{"formula": "Ag3Cu7", "sg": "Pmmm", "case": "(110) surface, 4.0 Å film", "xc": "hybrid DFT (HSE06)", "remark": "doubtful: the cells may differ in a second way, such as a distortion that only some of them made, so their differences needn't come from the stated change", "work function φ [eV]": 4.41}
{"formula": "titanium tantalum carbide (Ti2Ta2C3)", "sg": "#12", "case": "(001) surface plane, 5.2 Å film", "xc": "PBEsol+DMFT", "largest local d moment surviving at long times in the paramagnet [Bohr magnetons]": 0.158, "instantaneous d-shell moment (maximum over sites) [Bohr magnetons]": 1.538, "mass enhancement m*/m": 1.110}
{"formula": "barium nickel oxide (Ba2NiO4)", "sg": "#139", "case": "(001) surface plane, 19.3 Å film", "xc": "hybrid DFT (HSE06)", "work function φ [eV]": 3.89}
{"formula": "Pd5AuCu2 intermetallic", "sg": "#139", "case": "Cd-on-Cu substitution, 12.5% Cd", "xc": "hybrid DFT (HSE06)", "density of states N(E) averaged over approximately EF ± 0.4 eV [states/eV per atom]": 0.559}
{"formula": "ordered Sn0.125Ge0.75Si0.125", "sg": "#160", "case": "neutral Si vacancy, 32-atom cell", "xc": "DFT-PBEsol", "density of states N(E) averaged over approximately EF ± 0.4 eV [states/eV per atom]": 0.177}
{"formula": "CeHg3 intermetallic", "sg": "#194", "case": "(0001) surface plane, 7.4 Å film", "xc": "DFT-PBEsol", "mean distance to the closest neighbouring atom [Å]": 3.126, "film thickness (nucleus to nucleus) [Å]": 4.999, "smallest interatomic separation [Å]": 3.105}
{"formula": "Ta5Pt", "sg": "Cmmm", "case": "(100) surface, 10.0 Å film", "xc": "rMS-RPBEl", "work function φ [eV]": 3.77}
{"formula": "Sc2CuGa2 intermetallic", "sg": "#127", "case": "neutral Cu vacancy, 30-atom cell", "xc": "DFT (r2SCAN)", "mean outward displacement of first-shell atoms from the defect site [Å]": -0.032, "max. displacement of host atoms [Å]": 0.145}
{"formula": "CdHg2SeTe2", "sg": "#44", "xc": "HISS+SOC", "computed lowest direct band-gap energy E_dir [eV]": 0.280}
{"formula": "Pd8In", "case": "(110) film, about 12 Å thick ({100} on the underlying cubic axes), with Pt for the outermost Pd", "xc": "SCAN+rVV10", "remark": "doubtful", "density of states N(E) averaged over approximately EF ± 0.2 eV [states/eV per atom]": 1.234}
{"formula": "MgSb2P2O10", "sg": "#1", "case": "C-on-P substitution (site 1 of 2), 1 in 6", "xc": "hybrid DFT (HSE06)", "remark": "doubtful", "ΔE_sub [eV]": 5.47}
{"formula": "Ca4Cu3Zn intermetallic", "sg": "#25", "case": "neutral interstitial C, 32-atom cell, from the pure elements", "xc": "rev-vdW-DF2", "remark": "doubtful: it includes the strain energy of another functional's geometry", "defect formation energy [eV]": 1.69}
{"formula": "YNbSn", "sg": "P4/nmm", "xc": "DFT-PBEsol", "volume [Å3/atom]": 23.2}
{"formula": "MgPtPdAg intermetallic", "sg": "#47", "case": "neutral Ag vacancy, 32-atom cell, from the pure elements", "xc": "DFT (r2SCAN)", "defect formation energy [eV]": 1.39}
{"formula": "TiCo2Al intermetallic", "sg": "#123", "case": "Zr-on-Ti substitution, 1 in 8", "xc": "DFT (r2SCAN)", "unit-cell parameter a [Å]": 4.123, "unit-cell edge length c [Å]": 2.935, "average distance from the dopant site to its 8 nearest neighbors [Å]": 2.583, "lattice volume change on a per-atom basis [%]": 1.680}
{"formula": "ZrVO4F", "sg": "#12", "case": "Hf-on-vanadium substitution, 1 in 4", "xc": "hybrid DFT (HSE06)", "computed largest eigenvalue gap in the neighborhood of the Fermi level [eV]": 2.499, "computed energy of the lowest unoccupied state relative to the highest occupied state [eV]": 2.499, "total magnetic moment per cell [Bohr magnetons]": 1, "highest spin magnetic moment among all atomic sites [Bohr magnetons]": 0.459}
{"formula": "lanthanum iridium tin germanide (LaIr2SnGe)", "sg": "#67", "case": "Pt-on-Ir substitution (5-fold site), 1 in 12", "xc": "DFT (LDA)", "density of states N(E) averaged over approximately EF ± 0.4 eV [states/eV per atom]": 0.561}
{"formula": "SrCa2Ga2 intermetallic", "sg": "#139", "case": "(100) surface plane, 7.3 Å film", "xc": "hybrid DFT (HSE06)", "work function φ [eV]": 2.88}
{"formula": "potassium thallium oxide (KTlO)", "sg": "#12", "case": "(010) surface plane, 5.4 Å film", "xc": "MACE-MPA-0 (machine-learned potential)", "surface energy σ [J/m²]": 0.31}
{"formula": "KH2NiPO5", "sg": "#31", "xc": "hybrid DFT (HSE06)", "volume [Å3/atom]": 10.9}
{"formula": "Ti3Ir2NiInAl2", "sg": "#38", "case": "neutral Ti vacancy (site 1 of 2), 27-atom cell, from the pure elements", "xc": "OFR2", "remark": "doubtful: it includes the strain energy of another functional's geometry", "defect formation energy [eV]": 3.28}
{"formula": "Au2Cu3InSn6 intermetallic", "sg": "#164", "case": "(10-10) surface plane, 11.2 Å film", "xc": "DFT-PBEsol", "surface energy σ [J/m²]": 0.67}
{"formula": "tantalum tungsten molybdenum nitride (TaWMo3N5)", "sg": "#156", "case": "Cr-on-W substitution, 1 in 4", "xc": "DFT-PBEsol", "remark": "doubtful", "ΔE_sub [eV]": -0.80}
{"formula": "IrPtGe4", "case": "(110) film, about 8 Å thick, with Ru for the outermost Ir", "xc": "optB88-vdW", "work function φ [eV]": 4.80}
{"formula": "rocksalt YN", "case": "Se-on-N substitution, 1 in 27", "xc": "DFT (LDA)", "remark": "doubtful: it includes the strain energy of another functional's geometry", "ΔE_sub [eV]": 1.57}
{"formula": "SrMgAgZn intermetallic", "sg": "#160", "xc": "PET-MAD-S 1.6 (machine-learned potential)", "volume [Å3/atom]": 25.8}
{"formula": "Ir4Ni5", "sg": "I4/mmm", "case": "(100) surface, 7.8 Å film", "xc": "PET-OMat-S (machine-learned potential)", "surface energy σ [J/m²]": 2.93}
{"formula": "lead bismuth telluride (PbBi2Te4)", "sg": "#12", "xc": "r2SCAN+rVV10", "volume [Å3/atom]": 35.0}
{"formula": "Co2Pd3Ni2 intermetallic", "sg": "#160", "case": "(11-20) surface plane, 5.2 Å film", "xc": "DFT-PBEsol", "net magnetic moment μ [μ_B/atom]": 0.91}
{"formula": "potassium scandium telluride (KScTe4)", "sg": "#125", "xc": "DFT-PBEsol", "formation energy [eV per atom]": -0.84}
{"formula": "AlCoNiAg intermetallic", "sg": "#47", "xc": "hybrid DFT (HSE06)", "remark": "doubtful: it relaxed to a cell whose proportions differ from the given one's by over 8%", "volume [Å3/atom]": 13.6}
{"formula": "HgZn4S4Se", "sg": "#44", "xc": "DFT-PBEsol", "lowest q = 0 optical phonon frequency ν_opt (minus sign if imaginary) [cm^-1]": 28.83}